Calculated properties

When BaNi(SeO4)2 in R-3, no. 148 is calculated with r²SCAN+U, the density is 4.90 g cm⁻³ and the energy relative to competing phases is 21 meV/atom. We ran DFT-r2SCAN on Ba6Si in P21/c, no. 14 and found that its density is 3.62 g cm⁻³, its cohesive energy is 2.59 eV atom⁻¹ and its total DOS at the Fermi energy is 0.73 per eV per atom. When MnFe2Pd in P4/mmm, no. 123 is calculated with DFT-r2SCAN, the density is 8.52 g cm⁻³, the energy relative to competing phases is 98 meV/atom, the cohesive energy is 4.34 eV atom⁻¹ and the total DOS at the Fermi energy is 0.52 per eV per atom. When Ba3FeTiN4 in P4/nmm, no. 129 is calculated with DFT-r2SCAN, the density is 5.53 g cm⁻³, the energy relative to competing phases is 99 meV/atom, the cohesive energy is 4.81 eV atom⁻¹ and the total DOS at the Fermi energy is 0.23 per eV per atom. We ran r²SCAN+rVV10 on Pt2Ga2Te5 in Pm, no. 6 and found that its density is 7.75 g cm⁻³, its energy relative to competing phases is 150 meV/atom, its cohesive energy is 3.73 eV atom⁻¹ and its total DOS at the Fermi energy is 0.47 per eV per atom. When V2Pd3 in Immm is calculated with DFT-r2SCAN, the density is 9.62 g cm⁻³, the energy relative to competing phases is 15 meV/atom, the cohesive energy is 4.61 eV atom⁻¹ and the total DOS at the Fermi energy is 0.87 per eV per atom. We ran DFT-r2SCAN on LaTa5N4 in Pmmm, no. 47 and found that its density is 13.31 g cm⁻³, its energy relative to competing phases is 142 meV/atom, its cohesive energy is 7.37 eV atom⁻¹ and its total DOS at the Fermi energy is 0.47 per eV per atom. We ran r²SCAN+rVV10 on Cu2Zn3S4 in C2, no. 5 and found that its density is 4.69 g cm⁻³, its energy relative to competing phases is 22 meV/atom and its cohesive energy is 3.55 eV atom⁻¹.